{"formula": "KTaTe2", "sg": "P63/mmc", "case": "temperature: 600, bands: hse06, doping: 20", "xc": "Boltzmann transport at a constant relaxation time (r²SCAN's bands fitted to HSE06's, with spin-orbit coupling)", "Seebeck coefficient with 10²⁰ electrons per cm³ at 600 K from the bands alone [μV/K]": -319, "conductivity mass with 10²⁰ electrons per cm³ at 600 K [mₑ]": 0.60, "complexity factor with 10²⁰ electrons per cm³ at 600 K": 9.9, "peak power factor with electrons at 600 K for 10 fs [μW/(cm K²)]": 74.7, "peak power factor with electrons at 600 K for 10 fs along the best axis [μW/(cm K²)]": 74.8, "ratio of the best axis's peak power factor with electrons at 600 K to the worst axis's at that doping": 1.0}
{"formula": "sodium hydride", "sg": "P63/mmc", "case": "temperature: 600, bands: hse06, doping: 20", "xc": "Boltzmann transport at a constant relaxation time (r²SCAN's bands fitted to HSE06's, with spin-orbit coupling)", "Seebeck coefficient with 10²⁰ electrons per cm³ at 600 K from the bands alone [μV/K]": -218, "conductivity mass with 10²⁰ electrons per cm³ at 600 K [mₑ]": 0.77, "complexity factor with 10²⁰ electrons per cm³ at 600 K": 2.0, "peak power factor with electrons at 600 K for 10 fs [μW/(cm K²)]": 21.9, "peak power factor with electrons at 600 K for 10 fs along the best axis [μW/(cm K²)]": 25.4, "ratio of the best axis's peak power factor with electrons at 600 K to the worst axis's at that doping": 1.7}
{"formula": "1T-tin(IV) selenide", "xc": "a constant relaxation time in r²SCAN with spin-orbit coupling", "Seebeck coefficient with 10²⁰ electrons per cm³ at 600 K from the bands alone [μV/K]": -227, "Seebeck coefficient with 10²⁰ holes per cm³ at 600 K from the bands alone [μV/K]": 338}
{"formula": "Y2SiCl2", "sg": "P-3m1", "xc": "Boltzmann transport at a constant relaxation time (r²SCAN's bands fitted to HSE06's, with spin-orbit coupling)", "Seebeck coefficient with 10²⁰ electrons per cm³ at 600 K from the bands alone [μV/K]": -204, "conductivity mass with 10²⁰ holes per cm³ at 600 K [mₑ]": 1.06, "Seebeck coefficient with 10²⁰ holes per cm³ at 600 K from the bands alone [μV/K]": 255, "ratio of the best axis's peak power factor with electrons at 600 K to the worst axis's at that doping": 16.5, "ratio of the best axis's peak power factor with holes at 600 K to the worst axis's at that doping": 681.4, "complexity factor with 10²⁰ electrons per cm³ at 600 K": 5.8}